Q: What does r²SCAN+rVV10 give for O1-nickel dioxide (P-3m1)?
A: The calculated Eg is 1.3 eV.

Q: What does HSE06 give for S4Se2TeZn7 (Cm) (remark: without LO-TO splitting)?
A: The highest Γ-point phonon frequency is 325 cm^-1.

Q: What does r²SCAN give for Ir3Sc4 (R-3m)?
A: The average DOS within approximately ±0.2 eV of the Fermi level is 0.585 states/eV per atom.

Task: estimate the PET-OMat-S (machine-learned potential) result for Bi4GaIn5N2 (C2).
Answer: formation energy 0.1 eV per atom

Task: estimate the PBEsol result for AgAu2In (P4/mmm).
Answer: polycrystalline shear wave velocity 1.171 km s⁻¹ and Debye temperature ΘD from the average sound velocity 151.5 K

Q: What does PBEsol give for C3Hf4N (P4/mmm)?
A: The atomic volume is 12 Å³ per atom.

Q: What does revTPSS give for CuKS (P-6m2)?
A: The average electron effective mass is 0.15 m₀.

Q: What does PBEsol give for Al2InN5Sc2 (C2/m) (+2% biaxial strain in the (001) plane)?
A: The energy difference ΔE with respect to the unstrained lattice is 10.27 meV/atom and the average in-plane normal stress (+ tensile, − compressive) is 7.614 GPa.